Computed values

We ran RPBE on r2SCAN geometries on an Au atom occupying a Mo lattice site (AuMo) in Mo3Si (Pm-3n, cubic) (remark: not checked against measurements) and found that its solution energy of Au relative to bulk Au and bulk Mo is 2.74 eV.